Computed values

Q: What does r²SCAN+rVV10 give for Al2SrSb2O7 (R32)?
A: The formation energy is -2.6 eV per atom.

Q: What does hybrid DFT (HSE06) give for Ca3Al2Sn2SiO12 (I41/acd)?
A: The formation energy is -2.8 eV per atom.

Q: What does DFT (r2SCAN) give for Fe8VZr3 (R3m)?
A: The formation energy is -0.1 eV per atom.

Task: estimate the DFT (r2SCAN) result for Sn2GeO6 (P42/mnm).
Answer: formation energy -1.8 eV per atom

Q: What does DFT (r2SCAN) give for Al4Fe3Mn (I4/mmm)?
A: The formation energy is -0.2 eV per atom.

Q: What does r²SCAN+rVV10 give for PtGeTe (P213)?
A: The formation energy is -0.5 eV per atom.

Q: What does DFT (r2SCAN) give for Sc5La3O12 (Ia-3d)?
A: The formation energy is -3.8 eV per atom.

Task: estimate the DFT (r2SCAN) result for Al2CTe (I-42d).
Answer: formation energy -0.3 eV per atom

Task: estimate the DFT (r2SCAN) result for CeGeSi (I41md).
Answer: formation energy -0.6 eV per atom

Task: estimate the DFT (r2SCAN) result for Mn4MgSm3Si4 (P4mm).
Answer: formation energy -0.5 eV per atom

Q: What does DFT (r2SCAN) give for Ca2Zn7Ga (Amm2)?
A: The formation energy is -0.3 eV per atom.

Task: estimate the r²SCAN+U result for Ca2Cu(PO4)2 (C2/m).
Answer: formation energy -2.7 eV per atom

Task: estimate the DFT (r2SCAN) result for In2Ca3O6 (Pbam).
Answer: formation energy -2.6 eV per atom

Q: What does DFT (r2SCAN) give for CuGeF6 (P-1)?
A: The formation energy is -2.3 eV per atom.

Q: What does DFT (r2SCAN) give for AlInNa2Te4 (I-4)?
A: The formation energy is -0.8 eV per atom.

Task: estimate the r²SCAN+rVV10 result for huntite-type SmAl3B4O12.
Answer: formation energy -3.1 eV per atom

Q: What does vdW-DF-cx give for ScIn2Se4 (R-3m)?
A: The formation energy is -0.8 eV per atom.

Task: estimate the DFT (r2SCAN) result for ZrCa2F8 (I-42m).
Answer: formation energy -4.1 eV per atom

Q: What does DFT (r2SCAN) give for Al3Pd2La (P6/mmm)?
A: The formation energy is -0.9 eV per atom.

Q: What does DFT (r2SCAN) give for Mo3S3Br (R-3)?
A: The formation energy is -0.8 eV per atom.

Q: What does DFT (r2SCAN) give for Co9Zr2Hf (R-3m)?
A: The formation energy is -0.2 eV per atom.

Q: What does DFT (r2SCAN) give for HgAg2GeSeS3 (Pmn21)?
A: The formation energy is -0.3 eV per atom.

Task: estimate the DFT (r2SCAN) result for open-framework Si (Si24) (Cmcm).
Answer: formation energy 0.1 eV per atom

Task: estimate the hybrid DFT (HSE06) result for Ag2HgGeTe3S (Cm).
Answer: formation energy -0.2 eV per atom